First-principles data

cubic K3In3Ge12Si8 (Pm-3n), temperature: 300 by r2SCAN meta-GGA -> c-axis lattice thermal conductivity at 300 K from the Boltzmann transport equation with r2SCAN 4.37 W/(m K)
tetragonal GeW2O6 (P4_2/mnm) by r2SCAN+U -> computed band gap 1.26 eV